Computed values

* Al7NAs6 (space group R3, rhombohedral), neutral aluminum vacancy defect (VAl) (site 3 of 3), 42-atom simulation cell: TASK (remark: doubtful: the moment doesn't fit the electron count, so bands are partly filled on this k-mesh) net spin magnetic moment per cell 1.5 μ_B, largest single-site spin moment (m_max) 0.273 μ_B
* TlFeS2 (space group C2/m, monoclinic), neutral thallium self-interstitial (Tl_i), 32-atom simulation cell: HSE06 net spin magnetic moment per cell 25 μ_B, largest single-site spin moment (m_max) 3.042 μ_B
* NaSr2TlCl6 (space group R3), Ag substituting for Sr (site 2 of 2), 1 in 8: r²SCAN net spin magnetic moment per cell 1 μ_B, largest single-site spin moment (m_max) 0.329 μ_B
* Cd25Fe2S27 (space group Imm2, orthorhombic), closely spaced impurity pair: r²SCAN (remark: doubtful: the moment doesn't fit the electron count, so bands are partly filled on this k-mesh) net spin magnetic moment per cell 8.748 μ_B, largest single-site spin moment (m_max) 3.687 μ_B
* Sn2Ge9Si (space group P3m1, trigonal), aluminum substituting for tin (AlSn) (site 1 of 2), substitution level 1/8: LDA (remark: doubtful) net spin magnetic moment per cell 0.000 μ_B, largest single-site spin moment (m_max) 0.000 μ_B
* hexagonal zinc(II) selenide, chromium substituting for zinc (CrZn), substitution level 1/18: HSE06 net spin magnetic moment per cell 4 μ_B, largest single-site spin moment (m_max) 3.643 μ_B
* HP3-silicon disulfide, antimony substituting for silicon (SbSi), substitution level 1/8: r²SCAN net spin magnetic moment per cell 1 μ_B, largest single-site spin moment (m_max) 0.133 μ_B
* Cd2Zn4SeTe5 (space group P3m1, trigonal), neutral cadmium vacancy defect (VCd) (site 1 of 2), 36-atom simulation cell: r²SCAN (remark: doubtful: the moment doesn't fit the electron count, so bands are partly filled on this k-mesh) net spin magnetic moment per cell 0.627 μ_B, largest single-site spin moment (m_max) 0.087 μ_B
* RbK2I3 (space group P-3m1, trigonal), neutral iodine vacancy defect (VI) (next to 3 K and 3 Rb), 24-atom simulation cell: PBEsol (remark: doubtful: the moment doesn't fit the electron count, so bands are partly filled on this k-mesh) net spin magnetic moment per cell 0.900 μ_B, largest single-site spin moment (m_max) 0.008 μ_B
* In5NP4 (space group Cm), neutral In vacancy (site 2 of 5), 30-atom cell: optPBE-vdW (remark: doubtful: the moment doesn't fit the electron count, so bands are partly filled on this k-mesh) net spin magnetic moment per cell 0.778 μ_B, largest single-site spin moment (m_max) 0.095 μ_B
* FeSi2 (space group Cmce), Mn substituting for Fe (site 1 of 2), 1 in 8: r²SCAN net spin magnetic moment per cell 1 μ_B, largest single-site spin moment (m_max) 1.239 μ_B
* indium zinc sulfide, lead substituting for indium (PbIn) (4-fold site) in a sheet, substitution level 1/8: r2SCAN+rVV10 (remark: doubtful: the moment doesn't fit the electron count, so bands are partly filled on this k-mesh) net spin magnetic moment per cell 0.556 μ_B, largest single-site spin moment (m_max) 0.079 μ_B
* Cd5STe4 (space group Cm, monoclinic), neutral cadmium vacancy defect (VCd) (site 3 of 5), 30-atom simulation cell: HISS (remark: doubtful) net spin magnetic moment per cell 2 μ_B
* NbSe2Br2 (space group C2/m, monoclinic), phosphorus substituting for selenium (PSe) (site 1 of 2), substitution level 1/20: r2SCAN+D3(BJ) net spin magnetic moment per cell 1 μ_B, largest single-site spin moment (m_max) 0.349 μ_B
* Ruddlesden-Popper SrGd2Al2O7, neutral gadolinium vacancy defect (VGd), 48-atom simulation cell: MVS net spin magnetic moment per cell 46 μ_B, largest single-site spin moment (m_max) 6.752 μ_B
* double perovskite strontium aluminum tantalate, molybdenum substituting for aluminum (MoAl), substitution level 1/4: r²SCAN net spin magnetic moment per cell 3 μ_B, largest single-site spin moment (m_max) 2.178 μ_B